First-principles data

Within PBEsol + defect scattering theory, the point defect Al_Ti in Al2Ti [Cmmm] (with the a axis shorter than b) (remark: not checked against measurements) is found to have an orientationally averaged specific residual resistivity (dilute limit) of 39.0 μΩ cm per at.%. *AlHBr2 → *AlHBr + *Br over W(110) was studied in r2SCAN+rVV10//rev-vdW-DF2 (remark: this method puts whole depositions too far uphill), where its reaction energy with each species adsorbed separately equals -0.72 eV. thermal ALD of RuAl on Al-terminated RuAl(100) from RuCp2, then AlCl3, then H2 (doses: 10 Pa for 2 s then 100 Pa for 10 s then 100 Pa for 10 s, with 5 s purges) was studied in a mean-field microkinetic model on rev-vdW-DF2 (worse than guessing on published processes) (remark: this model missed its lab check; the model has no sink for the precursor's carbon, so any that stays limits growth; no growth of RuAl; that may be false, as this functional puts deposition too far uphill), where its net number of Al atoms deposited per unit area per cycle at 100 °C equals 0.00 atoms/nm² and its net number of Ru atoms deposited per unit area per cycle at 100 °C equals 0.00 atoms/nm². gaseous CH3CFCH was studied in ωB97M-V//ωB97X-D3(BJ) (remark: not checked against measurements), where its AIE equals 8.88 eV.